Simulation summary

PBEsol+DMFT predicts that Bi$_2$NiRhSr [P4/nmm, #129] has a largest lasting moment of a d shell in the paramagnet of 0.120 μB, a largest instantaneous moment of a d shell of 1.114 μB and a mass enhancement of the quasiparticles of 1.179.